Task: estimate the PBEsol result for Au3Ga2InSb2 [#25] (remark: doubtful: it includes the strain energy of another functional's geometry).
Answer: enthalpy of mixing ΔH_mix from the Pmm2 end members Au3In3Sb2 and Au3Ga3Sb2 5.868 meV/atom